{"compound": "Ti2Ni", "space_group": "I4/mmm", "system": "(001) biaxial strain, ε = +1.2%", "method": "HSE06", "calculated Eg [eV]": 0.0}
{"compound": "PtPd2Cd", "space_group": "P4/mmm", "method": "PBEsol", "ΘD (elastic) [K]": 249.9}
{"compound": "NiPd3Si8", "space_group": "Pm-3m", "method": "PET-OMat-S (machine-learned potential)", "polycrystalline shear wave velocity [km/s]": 1.441, "ΘD (elastic) [K]": 195.9}
{"compound": "Ag2Al3", "space_group": "I4/mmm", "method": "PBEsol", "volume per atom [Å^3/atom]": 17}